Calculated properties

compound & symmetry & theory & result \\
\hline
Au2CSe & No. 1 & r2SCAN+rVV10 & density 11.18 g/cm3; signed distance to the hull of all other phases (positive above) 62 meV/atom; cohesion energy 4.49 eV atom⁻¹; electronic density of states at the Fermi level N(EF) 0.16 per eV per atom \\
NiGe3 & No. 62 & r²SCAN & density 6.75 g/cm3; signed distance to the hull of all other phases (positive above) 255 meV/atom; cohesion energy 3.95 eV atom⁻¹; electronic density of states at the Fermi level N(EF) 0.38 per eV per atom \\
K3BaBi4MnFe7O20 & Pmm2 & r²SCAN & bulk modulus 128 GPa \\
YMg3AsP2 & P21/m & r2SCAN+rVV10 & volume 21.1 Å³/atom \\